First-principles data

* ordered Sc0.5In0.5N (P4/nmm): PET-OMAD-S (machine-learned potential) formation enthalpy -0.9 eV atom⁻¹
* ordered ZnSe0.5Te0.5 (Pmc21): DFT-LDA (remark: doubtful: it includes the strain energy of another functional's geometry) formation enthalpy -0.5 eV atom⁻¹
* CaMg5As4 (P-3m1): PET-OMAD-S (machine-learned potential) formation enthalpy -0.8 eV atom⁻¹
* La3P2O (Immm): DFT (PBEsol) formation enthalpy -1.9 eV atom⁻¹
* LuZrZn6 (P-6m2): hybrid DFT (HSE06) (remark: doubtful: it includes the strain energy of another functional's geometry) formation enthalpy -0.3 eV atom⁻¹
* Au3Sn2Pb (R32): DFT-LDA formation enthalpy -0.2 eV atom⁻¹
* ScPtPdIn (F-43m): DFT (r2SCAN) formation enthalpy -1.0 eV atom⁻¹
* PdNiCuAl (I-4m2): DFT (PBEsol) formation enthalpy -0.5 eV atom⁻¹
* Mg4ZnHgO6 (C2/m): BEEF-vdW formation enthalpy -2.0 eV atom⁻¹
* Ga2Al2AsSb3 (P3m1): hybrid DFT (HSE06) (remark: doubtful: it includes the strain energy of another functional's geometry) formation enthalpy -0.3 eV atom⁻¹
* RbInS2 (R-3m): LAK formation enthalpy -1.2 eV atom⁻¹
* Bi3SbSe6 (R3m): DFT-LDA formation enthalpy -0.3 eV atom⁻¹